Computed values

[the RPA on a second structure type (on r2SCAN's orbitals)] MgCuAs [P4/nmm], type: half-Heusler: RPA relative energy of the half-Heusler phase = 44 meV/atom
[the RPA on a second structure type (on r2SCAN's orbitals)] LiPtSn [P63/mmc], type: half-Heusler: RPA relative energy of the half-Heusler phase = 122 meV/atom, unsigned energy difference vs. the MgAgAs-type half-Heusler structure (RPA) = 122 meV/atom
[the RPA on a second structure type (on r2SCAN's orbitals)] AsKSr [P4/nmm], type: half-Heusler: RPA relative energy of the half-Heusler phase = 25 meV/atom
[the RPA on a second structure type (on r2SCAN's orbitals)] NaPRa [P-62m]: RPA relative energy of the half-Heusler phase = 68 meV/atom, unsigned energy difference vs. the MgAgAs-type half-Heusler structure (RPA) = 68 meV/atom
[the RPA on a second structure type (on r2SCAN's orbitals)] AsFeNa [P4/nmm]: RPA relative energy of the half-Heusler phase = 410 meV/atom, unsigned energy difference vs. the MgAgAs-type half-Heusler structure (RPA) = 410 meV/atom
[the RPA on a second structure type (on r2SCAN's orbitals)] CdNaP [P4/nmm], type: half-Heusler: RPA relative energy of the half-Heusler phase = 18 meV/atom, unsigned energy difference vs. the MgAgAs-type half-Heusler structure (RPA) = 18 meV/atom